DFT results

Formula & Symmetry & Theory & Theoretical band gap [eV] \\
\hline
ZrTa2Ge2Si4 & C2 & DFT-LDA & 0.00 \\